Simulation summary

NaAmTiO4 (space group P21/m) / r²SCAN / nearest neighbours (Ti–O): 1.74 Å / nearest neighbours (Am–O): 2.27 Å / nearest neighbours (Na–O): 2.27 Å
AcZnGeI (space group R-3m) / r2SCAN+rVV10 / nearest neighbours (Zn–Ge): 2.60 Å / nearest neighbours (Ac–Ge): 3.10 Å / nearest neighbours (Ac–I): 3.40 Å
CsDyS2 (space group P63/mmc) / r2SCAN+rVV10 / nearest neighbours (Dy–S): 2.76 Å / nearest neighbours (Cs–S): 3.45 Å
BaAg$_{2}$HfS$_{4}$ (space group I222) / r2SCAN+rVV10 / nearest neighbours (Hf–S): 2.40 Å / nearest neighbours (Ag–S): 2.46 Å / nearest neighbours (Ba–S): 3.28 Å